Compound  System  Theory  Remark  Binding energy (positive if bound) relative to 4 separate atoms of interstitial H 6.8 Å into the 4H-SiC (Fermi level at the CBM of 4H-SiC) [eV]
Si vacancy with added 4 H near the interface of SiO2 on 4H-SiC(11-20)  2.3 Å deep in the 4H-SiC, measured from interface 1  HSE06 hybrid DFT  one site in one model; not checked against measurements  9.13